- amorphous InGaZnO4, Zn atom (bonded to 4 O; 2.53 Å from the defect) at an O vacancy holding two H (charge +2; as one H on metal and a hydroxyl; the missing O was bonded to 2 In and 1 Ga; nearest metals Ga at 1.8 Å, In at 2.1 Å, In at 3.0 Å, Ga at 3.7 Å and Ga at 3.7 Å): r2SCAN (remark: not checked against measurements; a learned potential made the glass; without the cell's charged background, about 0.2 eV higher per unit of positive charge; with the core hole its sign may differ) initial-state Zn 1s binding-energy shift (relative to its element's mean in the defect-free film) 0.06 eV, initial-state Zn 1s binding-energy shift (relative to the same atom without the defect) 0.54 eV